(0001)-oriented α-Al₂O₃ with its surface hydroxylated to 15.3 bridging OH per nm², F atom (in F4P; bonded to P; F-P 1.55 Å; one of 2 alike) of reacted PF5 (split into F4HOP (with OH from the slab, with no bond to the surface) and F (on Al)), coverage 0.73 per nm² by HSE06 ΔSCF on r2SCAN+rVV10 geometries (remark: its lab check passed, but had no case like this; other products may be lower) => binding energy Eb of the fluorine 1s level with respect to the vacuum level of the surface without adsorbates (calibrated to one measured line) 692.67 eV